DFT results

HSE06 on r2SCAN geometries predicts that an In atom (bonded to 6 O; 3.26 Å from the defect) at interstitial H (charge -1; as a hydroxyl; nearest metals In at 2.7 Å, In at 2.7 Å, In at 2.7 Å, In at 2.8 Å and Ga at 3.1 Å) in amorphous InGaZnO_x (In/Ga/Zn molar ratio 3/1/1) (remark: such values missed their lab check, which had only other elements; a learned potential made the glass; metals trap two of the electrons, and in HSE06 such forms are almost never as stable as charge +1; includes a lasting rearrangement of the glass; the sign means little, as η is near 1) has a C_Q(¹¹⁵In) of 205 MHz. r²SCAN gives an In atom (bonded to 5 O; 3.23 Å from the defect) at an O vacancy holding two H (charge +2; as one H on metal and a hydroxyl; the missing O was bonded to 3 In; nearest metals In at 2.2 Å, In at 2.3 Å, In at 2.4 Å, In at 3.2 Å and In at 3.2 Å) in amorphous In2O3 (a-In2O3) (remark: such values missed their lab check, which had only other elements; a learned potential made the glass) a C_Q(¹¹⁵In) of -259 MHz and a quadrupolar asymmetry parameter η_Q of 0.58. r²SCAN predicts that an In atom (bonded to 6 O at 2.08 to 2.62 Å) in amorphous In-Ga-Zn oxide (In:Ga:Zn = 4:1:1) (defect-free, quenched sample 7) (remark: such values missed their lab check, which had only other elements; a learned potential made the glass) has a C_Q(¹¹⁵In) of -253 MHz and a quadrupolar asymmetry parameter η_Q of 0.48. HSE06 on r2SCAN geometries gives an In atom (bonded to 5 O; 3.76 Å from the defect) at an O vacancy holding one H (charge -1; as H on metal; the missing O was bonded to 3 In and 1 Ga; nearest metals Ga at 1.8 Å, In at 2.2 Å, In at 2.4 Å, In at 2.5 Å and Ga at 3.4 Å) in amorphous InGaZnO_x (In/Ga/Zn molar ratio 2/1/2) (remark: such values missed their lab check, which had only other elements; a learned potential made the glass; it may ionize in a larger cell; metals trap two of the electrons, and in HSE06 such forms are almost never as stable as charge +1) a C_Q(¹¹⁵In) of -210 MHz. HSE06 on r2SCAN geometries gives an In atom (bonded to 5 O at 2.02 to 2.26 Å) in amorphous In-Zn oxide (In:Zn = 1:5) (defect-free, quenched sample 6) (remark: such values missed their lab check, which had only other elements; a learned potential made the glass) a C_Q(¹¹⁵In) of -302 MHz. HSE06 on r2SCAN geometries predicts that an In atom (bonded to 5 O; 2.85 Å from the defect) at interstitial H (charge -1; as H on metal; nearest metals In at 2.0 Å, In at 2.1 Å, In at 2.8 Å, In at 3.0 Å and Zn at 3.0 Å) in amorphous In-Zn oxide (In:Zn = 2:1) (remark: such values missed their lab check, which had only other elements; a learned potential made the glass; usually not the lowest form at this charge; includes a lasting rearrangement of the glass) has a C_Q(¹¹⁵In) of 161 MHz. HSE06 on r2SCAN geometries gives an In atom (bonded to 6 O at 2.10 to 2.32 Å) in amorphous oxide of In and Zn in the atomic ratio 1:1 (defect-free quenched configuration #5) (remark: such values missed their lab check, which had only other elements; a learned potential made the glass) a C_Q(¹¹⁵In) of 177 MHz. r²SCAN gives an In atom (bonded to 5 O at 2.06 to 2.20 Å) in amorphous In-Ga oxide (In:Ga = 1:1) (defect-free, quenched sample 7) (remark: such values missed their lab check, which had only other elements; a learned potential made the glass) a C_Q(¹¹⁵In) of 253 MHz and a quadrupolar asymmetry parameter η_Q of 0.55. LAK on r2SCAN geometries gives an In atom (bonded to 6 O; to 5 O without the defect; 3.71 Å from the defect) at an O vacancy with one H 3.4 Å away (charge -1; as H on metal; the missing O was bonded to 3 In and 1 Zn; the metals nearest to the vacant site are In at 1.7 Å, In at 2.0 Å, In at 2.4 Å, In at 2.5 Å and Zn at 3.7 Å) in amorphous oxide of In and Zn in the atomic ratio 5:1 (remark: such values missed their lab check, which had only other elements; a learned potential made the glass; the structure isn't a minimum in HSE06; it may ionize in a larger cell; metals trap two of the electrons, and in HSE06 such forms are almost never as stable as charge +1) a C_Q(¹¹⁵In) of -333 MHz. HSE06 on r2SCAN geometries predicts that an In atom (bonded to 6 O; 3.91 Å from the defect) at an O vacancy with one H 2.1 Å away (charge -1; as H on metal; the missing O was bonded to 3 In and 1 Zn; the metals nearest to the vacant site are In at 1.6 Å, In at 1.8 Å, Zn at 2.4 Å, In at 2.8 Å and In at 3.5 Å) in amorphous InGaZnO_x (In/Ga/Zn molar ratio 10/1/1) (remark: such values missed their lab check, which had only other elements; a learned potential made the glass; it may ionize in a larger cell; metals trap two of the electrons, and in HSE06 such forms are almost never as stable as charge +1) has a C_Q(¹¹⁵In) of -328 MHz. HSE06 on r2SCAN geometries predicts that an In atom (bonded to 6 O at 2.07 to 2.65 Å) in amorphous In-Ga oxide (In:Ga = 2:1) (defect-free, quenched sample 5) (remark: such values missed their lab check, which had only other elements; a learned potential made the glass) has a C_Q(¹¹⁵In) of 335 MHz. HSE06 on r2SCAN geometries predicts that an In atom (neighbours O at 2.05, 2.08, 2.09, 2.13 and 2.61 Å; nearest metal Ga at 3.18 Å; 2.47 Å from the defect) at an O vacancy (charge +2; the missing O was bonded to 2 In, 1 Ga and 1 Zn; nearest metals In at 2.5 Å, Zn at 2.5 Å, In at 2.6 Å, Ga at 3.1 Å and Ga at 3.1 Å) in amorphous InGaZnO_x (In/Ga/Zn molar ratio 3/2/1) (remark: such values missed their lab check, which had only other elements; a learned potential made the glass) has a C_Q(¹¹⁵In) of -267 MHz and a quadrupolar asymmetry parameter η_Q of 0.45.